First-principles data

iron arsenide (FeAs₄) (C2/m, #12), at 300 K
functional: r2SCAN
cubic force at classical thermal amplitudes (% of harmonic): 13
four-phonon percentage of the total scattering rate of heat-carrying phonons: 5
percent of lattice heat conduction due to interband phonon tunneling: 0.00

clinopyroxene ZnSiO₃ (C2/c, #15), at 300 K
functional: r2SCAN
lattice thermal conductivity κ_L: 3.3 W/(m·K)
lattice thermal conductivity without isotope scattering: 3.3 W/(m·K)
polycrystalline lattice thermal conductivity (100 nm grain size): 2.8 W/(m·K)
thermal diffusivity due to phonons: 1.3 mm²/s
constant-volume heat capacity: 2.52 MJ/(m³ K)
heat-capacity-weighted anharmonic phonon linewidth as a percentage of frequency: 3.1

barium strontium manganese sulfide (BaSrMnS₃) (Pnma, #62)
functional: r²SCAN+rVV10
rms vibrational amplitude of barium along a single axis at T = 298 K: 0.096 Å
rms vibrational amplitude of strontium along a single axis at T = 298 K: 0.097 Å
rms vibrational amplitude of manganese along a single axis at T = 298 K: 0.095 Å
rms vibrational amplitude of sulfur along a single axis at T = 298 K: 0.098 Å

BaB₂Se₆ (Cmce, #64), electrons in the conduction band
functional: r²SCAN + spin-orbit coupling
(PF/τ)_max (300 K): 12 ×10¹⁰ W/(m K² s)
(PF/τ)_max (600 K): 25 ×10¹⁰ W/(m K² s)
(PF/τ)_max (900 K): 34 ×10¹⁰ W/(m K² s)

terbium arsenide (TbAs) (Fm3̄m, #225), electrons in the conduction band
functional: HSE06
(PF/τ)_max (300 K): 2.0 ×10¹⁰ W/(m K² s)
(PF/τ)_max (600 K): 7.7 ×10¹⁰ W/(m K² s)
(PF/τ)_max (900 K): 16 ×10¹⁰ W/(m K² s)

La₂BaGe₂S₈ (Cc, #9)
functional: r²SCAN+rVV10 and r²SCAN
frequency of the most intense IR-active phonon: 232 cm-1
intensity of the strongest infrared line: 405 km/mol
sum of infrared (IR) band intensities: 4173 km/mol
highest polar LO phonon frequency: 425 cm-1

TbB₃O₆ (Pbcn, #60)
functional: r2SCAN
rms displacement of Tb along the a axis at 298 K: 0.078 Å
Tb rms displacement from equilibrium along b, ⟨u_b²⟩^(1/2), at 298 K: 0.064 Å
root-mean-square displacement of terbium along the c axis at 298 K: 0.058 Å
rms displacement of B along the a axis at 298 K: 0.067 Å
B rms displacement from equilibrium along b, ⟨u_b²⟩^(1/2), at 298 K: 0.074 Å
root-mean-square displacement of boron along the c axis at 298 K: 0.063 Å

intermetallic CoSn (P6/mmm, #191)
functional: r2SCAN
root-mean-square displacement of cobalt along the c axis at 298 K: 0.079 Å
rms vibrational amplitude of cobalt in a direction perpendicular to c at 298 K: 0.075 Å
root-mean-square displacement of tin along the c axis at 298 K: 0.076 Å
rms vibrational amplitude of tin in a direction perpendicular to c at 298 K: 0.077 Å

O3-type FeNaO₂
functional: r²SCAN+U
sodium phonon band centre: 233 cm-1
iron phonon band centre: 242 cm-1
oxygen phonon band centre: 415 cm-1

MgZn2O3 (Cc), at 300 K
functional: r2SCAN
phonon thermal conductivity in the a direction inside one 100 nm grain: 12 W/(m·K)
lattice thermal conductivity along the b axis within a single 100 nm grain: 11 W/(m·K)
κ_L along c in a single 100 nm grain: 13 W/(m·K)

yttrium aluminum oxide (Y₄Al₄O₁₁) (Pm, #6), p-type conduction
functional: r²SCAN + spin-orbit coupling
thermopower at 600 K for a doping level of 1e+18 cm⁻³: 619 μV/K
thermopower at 600 K for a doping level of 1e+19 cm⁻³: 421 μV/K
thermopower at 600 K for a doping level of 1e+20 cm⁻³: 230 μV/K
thermopower at 600 K for a doping level of 1e+21 cm⁻³: 70 μV/K

zinc indium sulfide (Zn₃In₂S₆) (P3m1, #156)
functional: r²SCAN+rVV10
formation enthalpy: -0.81 eV per atom

ordered Mg₀.₅Cd₀.₅Te (R3m, #160)
functional: r²SCAN + spin-orbit coupling
undoped electrical conductivity over relaxation time along the a axis at 900 K: 0.00018 ×10¹⁸ per Ω m s
σ_cc/τ at zero doping and T = 900 K: 0.00012 ×10¹⁸ per Ω m s

barium cobalt fluoride (Ba₄Co₆F₁₉) (C2, #5)
functional: r²SCAN+U
rms displacement of F along the a axis at 298 K: 0.111 Å
F rms displacement from equilibrium along b, ⟨u_b²⟩^(1/2), at 298 K: 0.113 Å
root-mean-square displacement of fluorine along the c axis at 298 K: 0.110 Å

Ca2CrSbO6 (P21/c)
functional: r²SCAN+U
calcium phonon band centre: 221 cm-1
chromium phonon band centre: 309 cm-1
antimony phonon band centre: 250 cm-1
oxygen phonon band centre: 436 cm-1

B3 ZnO, p-type conduction
functional: r²SCAN + spin-orbit coupling
remark: The undoped crystal's own electrons and holes change the coefficient by 10 μV/K or more up to 10¹⁸ per cm³ at 900 K, and the second set's often at heavier doping and lower temperature too. Those values hang on the gap, and on giving electrons and holes the same relaxation time. r2SCAN usually makes a gap too narrow. HSE06 gives these bands a gap of 2.39 eV
(PF/τ)_max (300 K): 21 ×10¹⁰ W/(m K² s)
(PF/τ)_max (600 K): 54 ×10¹⁰ W/(m K² s)
(PF/τ)_max (900 K): 86 ×10¹⁰ W/(m K² s)